With r²SCAN, we obtain for ScTaPt$_{4}$Ga$_{2}$ (P-6m2, #187) a unit-cell parameter a of 4.248 angstrom, a unit-cell edge length c of 8.516 angstrom, a mass density of 14.30 g/cm³, a mean nearest-neighbor separation of 2.619 angstrom, a shortest center-to-vertex distance in the Pt coordination polyhedron of 2.527 angstrom and a maximum distance from Pt to its first-shell neighbors of 2.934 angstrom.